When trigonal Al4CoCu3 (space group P3m1) is calculated with EAM (force field) (remark: doubtful: it relaxed to a cell whose proportions differ from the given one's by over 8%), the single-crystal elastic constant C44 is 23.56 GPa, the ν (Hill average) is 0.356, the polycrystalline longitudinal sound velocity is 4.792 km s⁻¹, the transverse wave speed c_T in a polycrystalline solid is 2.265 km s⁻¹ and the θ_D from elastic constants is 313.5 K.
We ran DFT (r2SCAN) on trigonal Al2As3Bi3Ga4 (space group P3m1) (at the lattice parameters of Ga4Al2As3Sb3) and found that its single-crystal elastic constant C44 is 28.72 GPa, its ν (Hill average) is 0.285, its polycrystalline longitudinal sound velocity is 4.228 km s⁻¹, its transverse wave speed c_T in a polycrystalline solid is 2.319 km s⁻¹ and its θ_D from elastic constants is 260.0 K.
When cubic AlLiNiSc (space group F-43m) is calculated with DFT (PBEsol), the single-crystal elastic constant C44 is 61.68 GPa, the ν (Hill average) is 0.257, the polycrystalline longitudinal sound velocity is 6.478 km s⁻¹, the transverse wave speed c_T in a polycrystalline solid is 3.707 km s⁻¹ and the θ_D from elastic constants is 505.2 K.
When rhombohedral AlO6Sc3 (space group R3) is calculated with SevenNet-l3i5 (machine-learned potential), the single-crystal elastic constant C44 is 85.45 GPa, the ν (Hill average) is 0.296, the polycrystalline longitudinal sound velocity is 8.657 km s⁻¹, the transverse wave speed c_T in a polycrystalline solid is 4.657 km s⁻¹ and the θ_D from elastic constants is 694.3 K.